Computed values

With LDA, we obtain for a sheet of GaSe in P-6m2, #187 (2L) an electron affinity of 4.37 eV. Experiment gives GaSe (phase not stated) an electron affinity of 3.35 eV.
With PBEsol, we obtain for MgCd$_{2}$ZnS$_{2}$O$_{2}$ in Amm2, #38 a calculated smallest direct gap of 0.866 eV.
With GFN1-xTB (tight binding), we obtain for Cu$_{2}$BrCl in P-4m2, #115 a volume of 22.6 Å³ per atom.
Calculations on the Al$_{4}$P$_{3}$As(010) surface in Cm, #8 (t$_{film}$ = 7.9 Å) with HSE06@PBE yield an electron affinity of 4.00 eV.
With LDA, we obtain for a neutral Zn vacancy in chalcopyrite ZnGeAs2 in I-42d (32-atom cell) a calculated gap between filled and empty levels of 0.000 eV.
Calculations on Al$_{4}$Co$_{3}$Ru in Im-3m, #229 with RPBE yield a volume of 12.5 Å³ per atom.
With SevenNet-0 (machine-learned potential), we obtain for Cs$_{4}$Sn$_{3}$PbF$_{12}$ in Im-3m, #229 an elastic Debye temperature of 214.3 K.
Calculations on Re$_{3}$MoO$_{12}$ in P4/mmm, #123 with r2SCAN yield a lattice constant a of 7.545 Å and a lattice constant c of 3.769 Å.